{"formula": "Zn2GeO4", "sg": "I41/amd", "case": "Bi substituting for Ge, 1 in 4", "xc": "WC", "theoretical highest occupied to lowest unoccupied eigenvalue gap [eV]": 0.000}
{"formula": "monazite-type BiPO4", "sg": "No. 14", "case": "point defect Si_P, 12.5% Si doping", "xc": "r²SCAN+D4", "theoretical highest occupied to lowest unoccupied eigenvalue gap [eV]": 0.000}